ML GeS on a ZrC(100) electrode
functional: r²SCAN+rVV10 with HSE06 band edges
remark: the sheet didn't stay whole; this method failed a lab check: a barrier's change between two contacts, against spectra
electron barrier: 1.32 eV
hole barrier: 1.07 eV

Pt(111) on LiF(110) (rock salt structure)
functional: r²SCAN+rVV10 with HSE06 band edges
electron barrier: 7.39 eV

a-Sc0.6Hf0.4O1.7/GaN interface
functional: r²SCAN with hybrid band edges
remark: a learned potential made the glass; this method failed a lab check: barrier for electrons
electron barrier: 1.79 eV

ZrRu(100) [Pm-3m]/Cu2MgSiSe4(010) [Pmn21] contact
functional: r²SCAN+rVV10 with HSE06 band edges
remark: this method failed a lab check: a barrier's change between two metals on one substrate
electron barrier: 1.13 eV
hole barrier: 0.986 eV

Au(100) [Fm-3m]/KNbO3(100) [Amm2] contact
functional: r²SCAN+rVV10 with HSE06 band edges
remark: this method failed a lab check: a barrier's change between two metals on one substrate
electron barrier: 2.04 eV
hole barrier: 1.25 eV

P21/m TaSe3(001) on P42/nmc HfO2(100), fit 3
functional: r²SCAN+rVV10 with HSE06 band edges
remark: this method failed a lab check: a barrier's change between two metals on one substrate
electron barrier: 4.76 eV
hole barrier: 1.54 eV

V(110) [Im-3m]/Al2O3(100) [C2/m] contact
functional: r²SCAN+rVV10 with HSE06 band edges
remark: this method failed a lab check: a barrier's change between two metals on one substrate
electron barrier: 1.93 eV
hole barrier: 4.71 eV

LaMg3(100) [Fm-3m]/Ta3N5(110) [Cmcm] contact
functional: r²SCAN+rVV10 with HSE06 band edges
remark: this method failed a lab check: a barrier's change between two metals on one substrate
electron barrier: 0.236 eV
hole barrier: 2.00 eV